DFT results

## CuInHfSe3 [Cmcm], elements: metals
DFT (r2SCAN) results
formation energy of the most stable exchange antisite pair: 1.84 eV

## Hg3As4O12I2 [P-1], elements: metals
r²SCAN+rVV10 results
formation energy of the most stable exchange antisite pair: 6.10 eV

## La3ScSb5 [No. 193], elements: metals
r²SCAN+rVV10 results
formation energy of the most stable exchange antisite pair: 2.44 eV

## Sr29La2O32 [Cmmm], elements: metals
DFT (r2SCAN) results
formation energy of the most stable exchange antisite pair: 0.10 eV

## antifluorite Mg2Sn, elements: metals
r²SCAN+rVV10 results
formation energy of the most stable exchange antisite pair: 3.30 eV

## RbCuZrS3 [No. 63], elements: metals
DFT (r2SCAN) results
formation energy of the most stable exchange antisite pair: 2.23 eV

## Bi8Mo7Se14S12 [No. 1]
r²SCAN+rVV10 results
formation energy of the most stable exchange antisite pair: 7.12 eV

## Cu2ZnGeO4 [No. 13]
hybrid DFT (HSE06) results
formation energy of the most stable exchange antisite pair: 0.99 eV

## CsCeZnS3 [No. 63], elements: metals
DFT (r2SCAN) results
formation energy of the most stable exchange antisite pair: 2.15 eV

## Ti5Ge4 [No. 62], elements: metals
DFT (r2SCAN) results
formation energy of the most stable exchange antisite pair: 4.24 eV

## IrAsS [Pmn21], elements: metals
DFT (r2SCAN) results
formation energy of the most stable exchange antisite pair: 4.98 eV

## Sc2Te2S [No. 166], elements: metals
DFT (r2SCAN) results
remark: another defect is cheaper
formation energy of the most stable exchange antisite pair: 5.02 eV

## SmRu2Ge2 [I4/mmm], elements: metals
DFT (r2SCAN) results
formation energy of the most stable exchange antisite pair: 3.24 eV

## LaAl4 [No. 139], elements: metals
DFT (r2SCAN) results
formation energy of the most stable exchange antisite pair: 3.05 eV

## CsCuHfSe3 [No. 63], elements: metals
DFT (r2SCAN) results
formation energy of the most stable exchange antisite pair: 1.97 eV

## Li2BaSi [No. 59], elements: metals
r²SCAN+rVV10 results
formation energy of the most stable exchange antisite pair: 1.16 eV

## NaTaTe2 [No. 194], elements: metals
r²SCAN+rVV10 results
formation energy of the most stable exchange antisite pair: 5.26 eV

## Ce6UO12 [No. 148], elements: metals
DFT (r2SCAN) results
formation energy of the most stable exchange antisite pair: 0.75 eV

## ScFeGe2 [No. 55], elements: metals
DFT (r2SCAN) results
formation energy of the most stable exchange antisite pair: 1.78 eV

## AgBe4SbO7 [No. 186], elements: metals
DFT (r2SCAN) results
formation energy of the most stable exchange antisite pair: 4.69 eV

## InZr3N2 [No. 194]
DFT (r2SCAN) results
formation energy of the most stable exchange antisite pair: 3.28 eV

## M-type GdTaO4 [No. 15]
DFT (r2SCAN) results
formation energy of the most stable exchange antisite pair: 2.78 eV

## Heusler Rh2MnSn [Fm-3m], elements: metals
DFT (r2SCAN) results
formation energy of the most stable exchange antisite pair: 1.26 eV

## Ti4Co7Si4 [P-4m2]
DFT (r2SCAN) results
remark: another defect is cheaper
formation energy of the most stable exchange antisite pair: 2.44 eV

## HoPdSb [No. 186]
DFT (r2SCAN) results
remark: another defect is cheaper
formation energy of the most stable exchange antisite pair: 3.74 eV

## Ba2TaSbP2 [No. 62], elements: metals
r²SCAN+rVV10 results
formation energy of the most stable exchange antisite pair: 2.57 eV

## CuMg30AlO32 [No. 123]
hybrid DFT (HSE06) results
formation energy of the most stable exchange antisite pair: 0.12 eV

## Zn4ReN5 [I-4], elements: metals
hybrid DFT (HSE06) results
formation energy of the most stable exchange antisite pair: 4.83 eV

## ZnWN2 [No. 160], elements: metals
DFT (r2SCAN) results
formation energy of the most stable exchange antisite pair: 6.16 eV

## Ba4IrO6 [R-3c]
DFT (r2SCAN) results
formation energy of the most stable exchange antisite pair: 1.60 eV

## Co7Ge4 [P63/mmc], elements: metals
DFT (r2SCAN) results
formation energy of the most stable exchange antisite pair: 0.86 eV

## fct FePt, elements: metals
DFT (r2SCAN) results
formation energy of the most stable exchange antisite pair: 0.88 eV